First-principles data

Formula	Symmetry	System	Theory	Remark	Result
amorphous In-Ga-Zn oxide (In:Ga:Zn = 1:2:1)	-	In atom (neighbours O at 2.16, 2.20, 2.21, 2.24, 2.32 and 2.34 Å; nearest metal Ga at 3.06 Å; 2.68 Å from the defect) at an O vacancy with one H 3.7 Å away (charge 0; as H on metal; the missing O was bonded to 1 In and 2 Ga; the metals nearest to the vacant site are In at 1.7 Å, Ga at 1.8 Å, In at 2.7 Å, Ga at 2.8 Å and Ga at 3.2 Å)	LAK on r2SCAN geometries	not checked against measurements; a learned potential made the glass; it may ionize in a larger cell; the isotropic part lacks core polarization; this form is never the stable one in HSE06	¹¹⁵In Fermi contact hyperfine coupling 125 MHz; ¹¹⁵In hyperfine coupling tensor principal component (smallest in magnitude) 124 MHz; principal hyperfine parameter A_ii of ¹¹⁵In (second largest in magnitude) 125 MHz; principal value of A(¹¹⁵In) with the largest magnitude 126 MHz
insertion reaction AlF₃ + GeH₂ → Al(GeH₂F)F₂ in the gas phase	-	-	transition-state theory with Eckart tunneling on r2SCAN-D4//ωB97X-D3(BJ)	the same calculation in ωB97M-V missed its lab check on rates; overstated, as the saddle lies below the reactants; may be far slower at low pressure	log₁₀ of the second-order rate constant (cm³ molecule⁻¹ s⁻¹) in the infinite-pressure limit at 100 °C -9.5; log₁₀ of the second-order rate constant (cm³ molecule⁻¹ s⁻¹) in the infinite-pressure limit at 200 °C -9.4; log₁₀ of the second-order rate constant (cm³ molecule⁻¹ s⁻¹) in the infinite-pressure limit at 300 °C -9.4; log₁₀ of the second-order rate constant (cm³ molecule⁻¹ s⁻¹) in the infinite-pressure limit at 400 °C -9.4
zinc-blende SiGe	-	Si-site vacancy complexed with substitutional P on the Si site, atomically ordered alloy, net magnetization 0 μB/cell (q = +1), 1 μB/cell (q = 0)	HISS	the same atoms are lower as another defect; the spin is unsure; a lower electronic state was found; such values missed their lab check	PL band width W(0 K) for electron capture by the +1 state 0.08 eV
Rh(111) (clean)	-	band of the C-C stretch of CH bonded to two C and Ru (the higher in wavenumber of 2 such; 2 modes per cell) at the reacting site after the step RuCp2 → Ru(C5H5)* + C5H5*, cell area 1.0 nm²	GGA-PBEsol	such values missed their lab check in r2SCAN+rVV10; the product may have lower forms	intensity-weighted mean harmonic frequency 1354 1/cm
In-Ga-Zn oxide (amorphous, 5:1:3 metal atomic ratio)	-	O atom (bonded to 2 In and 2 Zn; 3.48 Å from the defect) at interstitial H (charge -1; as a hydroxyl; nearest metals Ga at 2.3 Å, Zn at 2.4 Å, In at 2.7 Å, Zn at 2.8 Å and In at 2.9 Å)	r²SCAN	such values missed their lab check; a learned potential made the glass; it may ionize in a larger cell; metals trap two of the electrons, and in HSE06 such forms are almost never as stable as charge +1; includes a lasting rearrangement of the glass	¹⁷O quadrupole coupling constant (C_Q) -3.29 MHz; quadrupolar asymmetry parameter η_Q 0.86
amorphous In-Ga oxide (In:Ga = 1:2)	-	Ga atom (bonded to 4 O; 2.99 Å from the defect) at an O vacancy holding two H (charge +2; as one H on metal and a hydroxyl; the missing O was bonded to 2 In and 1 Ga; nearest metals Ga at 1.9 Å, In at 2.7 Å, Ga at 3.0 Å, Ga at 3.2 Å and In at 3.4 Å)	r²SCAN	not checked against measurements; a learned potential made the glass; without the cell's charged background, about 0.2 eV higher per unit of positive charge; with the core hole its sign may differ	ΔE_B(Ga 1s, initial state) with respect to the pristine-film Ga average -0.04 eV; initial-state ΔBE(Ga 1s) vs. the same atom without the defect 0.10 eV
gaseous TaOCl2	-	name: dichlorooxotantalum	binary-encounter-Bethe (BEB) theory on G0W0 levels//ωB97X-D3(BJ)	not checked against measurements	peak electron-impact total ionization cross section (TICS) 12.5 Å²; electron energy at which the ionization cross section peaks 74 eV
α-cristobalite SiO2(101) with 4.9 single silanols per nm²	-	reaction O-InMe2* + H → O-InMe* + CH4 (ligand's removal by a hydrogen atom; following O-H* + InMe3 → O-InMe2* + CH4; the grafted In is bonded to one O and one OH of the surface), 1.63 nm² cell	HSE06-D3(BJ)//r2SCAN+rVV10 with a ωB97M-V cluster correction	not checked against measurements; a lower path may exist; an electron probably moves, or a bond changes, on adsorption; the surface has already gained unpaired spins	highest minimum-to-saddle barrier 0.20 eV
Al₅W	P6₃22	Al-site vacancy complexed with an interstitial C atom, Al(6g) vacancy	RPBE	not checked against measurements	E_f − E_f,min for C sites, Al-rich limit bounded by zero native defect formation energy 0.97 eV; E_f − E_f,min for C sites, W-rich limit bounded by zero native defect formation energy 0.49 eV; formation energy above that of the most favorable C site, for chemical potentials at the middle of their allowed range 0.73 eV
gas-phase ligand exchange Cu(dmap)2 + SiH2I2 → Cu(dmap)I + SiH2IOCH(CH2N(CH3)2)(CH3)	-	dmap: 1-dimethylamino-2-propoxide	PBE0-D3(BJ)//ωB97X-D3(BJ)	not checked against measurements; part of the path wasn't followed, so the barrier may be higher	transition-state enthalpy at 298 K (relative to the separated reactants, doublet path) -60.0 kJ/mol
rhodium aluminide	Pm-3m	vacancy-assisted K migration, substitutional on the Al site, paired with an Al vacancy, chemical potentials limited by the elemental phases or spontaneous vacancy formation, competing compounds neglected	r²SCAN	this method missed its lab check; an upper bound; diffusion in real samples may be far faster	E_a for diffusion, equilibrium c_v, Rh-rich 2.03 eV; E_a for diffusion, equilibrium c_v, Al-rich 3.81 eV
In-Ga-Zn oxide (amorphous, 2:1:3 metal atomic ratio)	-	H atom (neighbours Zn at 1.72 Å (which has 4 O), Zn at 1.81 Å (4 O); nearest O at 2.57 and 2.65 Å; H at 1.59 Å) at two interstitial H from a split H2 (charge 0; as one H on metal and a hydroxyl; the metals nearest to either H are Zn at 1.7 Å, Zn at 1.8 Å, Zn at 2.2 Å, In at 2.6 Å and In at 2.8 Å)	LAK on r2SCAN geometries	such values missed their lab check, which had only other elements; a learned potential made the glass	quadrupolar coupling C_Q(²H) 0.048 MHz; quadrupolar asymmetry parameter η_Q 0.34
In-Ga-Zn oxide (amorphous, 2:1:2 metal atomic ratio)	-	O atom (bonded to 2 In and 1 Ga; 2.98 Å from the defect) at an O vacancy holding one H (charge +1; as H on metal; the missing O was bonded to 3 In and 1 Zn; nearest metals In at 1.8 Å, Zn at 2.0 Å, In at 2.2 Å, Ga at 3.5 Å and Zn at 3.7 Å)	r²SCAN	not checked against measurements; a learned potential made the glass; includes a lasting rearrangement of the glass; without the cell's charged background, about 0.2 eV higher per unit of positive charge; with the core hole its sign may differ	ΔE_B(O 1s, initial state) with respect to the pristine-film O average 0.15 eV; initial-state ΔBE(O 1s) vs. the same atom without the defect -0.13 eV
amorphous In-Ga oxide (In:Ga = 2:1)	-	O atom (bonded to 3 In and 1 Ga at 2.02 to 2.28 Å), defect-free, quenched sample 7	r²SCAN	such values missed their lab check; a learned potential made the glass	¹⁷O quadrupole coupling constant (C_Q) 1.95 MHz; quadrupolar asymmetry parameter η_Q 0.36
wurtzite gallium(III) nitride	-	N-site vacancy complexed with substitutional In on the Ga site, charge 0, spin 1/2, about Cs symmetry, nucleus: N with 4 Ga at 1.94 to 1.95 Å, 5.05 Å from the atom with the most spin, mean of 2 alike	PBEsol on HSE06 geometries	-	¹⁴N isotropic hyperfine coupling constant 20.8 MHz; axial part b of the ¹⁴N hyperfine interaction (A∥ = a_iso + 2b) 1.68 MHz; quadrupolar coupling constant C_Q for nitrogen-14 0.22 MHz; Voronoi spin population of the atom 0.041 electrons
O-vacancy defect in a-In-Al-Zn-O of metal composition In:Al:Zn = 3:1:2 (atomic)	-	mean across sites	HSE06 (relaxed in HSE06)	a learned potential made the glass; not checked against measurements	minimum one-hop energy barrier for vacancy migration, charge +2 0.63 eV
bare NiAl(110)	-	ordered monolayer of the thiol C6HF5S (R-SH → RS* + ½ H2, R = pentafluorophenyl), 4.33 molecules per nm², 2 per cell	optB88-vdW on rev-vdW-DF2 geometries	not checked against measurements	SAM formation energy per molecule vs the unfunctionalized surface and gas-phase precursor (negative if exothermic) -1.38 eV
AlH₃Br* + ZrBr₃* → ZrHBr₃* + AlH₂Br* on the Al-terminated D023 ZrAl₃(110) surface	-	-	r2SCAN+rVV10//rev-vdW-DF2	the same calculation in rev-vdW-DF2 missed its lab check	activation energy relative to the separately adsorbed reactants 0.09 eV
zirconium mononitride	Fm-3m	(110)[1-10] shear at a constant hydrostatic pressure of 8 GPa, other stress components relaxed, stress and strain relative to the hydrostatic state	RPBE	-	shear component of the Cauchy stress at an imposed shear strain of 1.4% 3.07 GPa; shear component of the Cauchy stress at an imposed shear strain of 3.5% 7.72 GPa; shear component of the Cauchy stress at an imposed shear strain of 7% 15.3 GPa; shear component of the Cauchy stress at an imposed shear strain of 10.5% 21.7 GPa
the reaction NiCp2* → Ni(cyclo[CCHCHCHCH])(Cp)* + H* on Ni-terminated δ-Ni2Si(100) (axes b < a < c)	-	-	harmonic transition-state theory on RPBE//rev-vdW-DF2	an adsorbate's ring lies on the surface, and has nearly left its metal	lg(k_rev/s⁻¹) at 300 °C, site-normalised, unit coverages -8.0
In-Ga-Zn oxide (amorphous, 5:1:6 metal atomic ratio)	-	Zn atom (bonded to 4 O; 3.77 Å from the defect) at an O vacancy holding one H (charge +1; as H on metal; the missing O was bonded to 2 In and 1 Ga; nearest metals Ga at 1.8 Å, In at 2.5 Å, In at 2.5 Å, Zn at 3.2 Å and In at 3.6 Å)	r²SCAN	not checked against measurements; a learned potential made the glass; without the cell's charged background, about 0.2 eV higher per unit of positive charge; with the core hole its sign may differ	ΔE_B(Zn 1s, initial state) with respect to the pristine-film Zn average -0.02 eV; initial-state ΔBE(Zn 1s) vs. the same atom without the defect 0.01 eV
diamond cubic Si	Fd-3m	interstitial N next to interstitial O, net spin 1 μB at charge 0 and 0 μB at charge -1	DD-r2SCAN	one charge is never the lowest (negative U); such values missed their lab check	vertical optical transition energy for electron ionization at q = -1 0.34 eV; vertical luminescence energy for valence-band hole capture, initial defect charge -1 0.81 eV
clean Mo(110) surface after addition of 14.3 N/nm²	-	recoil ejection of N from the surface, N recoil perpendicular to and away from the surface, outermost site, 2 N–Mo surface bonds, cell area 0.84 nm², 0 K	r2SCAN molecular dynamics	this method missed its lab check on differences between elements' cohesive energies; a weaker kick sends it skimming sideways, and might free it in the end	threshold recoil energy 7.94 eV; ratio of the threshold recoil energy T_th to the fixed-atom removal energy E_rem 1.16
4H-SiC	P63mc	Mg on Si's site next to Si on C's site, on the hexagonal site of Si and the quasi-cubic site of C, net spin 2 μB at charge +2 and 1 μB at charge +1, in a metastable form at charge +2	HISS + one-dimensional multiphonon theory with HSE06 coupling	it has rearranged away from the named sites; one charge is never the lowest (negative U); depends on where the coupling is taken; such values missed their lab check badly, and real capture can be far faster	direct MPE hole capture cross section at 300 K (initial charge +1) 3.2e-18 cm²